First-principles data

1. 2H-AlN, complex formed by a Ge-for-Al substitution and a Ge-for-Al substitution, charge +1, spin 1/2, about Cs symmetry, nucleus: Al with 4 N at 1.87 to 1.89 Å, 3.17 Å from the atom with the most spin, mean of 2 alike: HSE (remark: this charge is never the stable one; the isotropic part lacks core polarization) principal ²⁷Al hyperfine coupling of smallest magnitude -8.29 MHz, principal ²⁷Al hyperfine coupling of second-largest magnitude -8.97 MHz, largest-magnitude principal component of A(²⁷Al) -9.72 MHz
2. sapphire (Al$_{2}$O$_{3}$), complex formed by a C-for-O substitution and a La-for-Al substitution, charge +1, spin 1/2, about C1 symmetry, nucleus: Al with 4 O at 1.75 to 2.14 Å and 1 C at 1.94 Å, 1.94 Å from the atom with the most spin: HSE (remark: this charge is never the stable one; the isotropic part lacks core polarization) principal ²⁷Al hyperfine coupling of smallest magnitude 75.5 MHz, principal ²⁷Al hyperfine coupling of second-largest magnitude 76.1 MHz, largest-magnitude principal component of A(²⁷Al) 101 MHz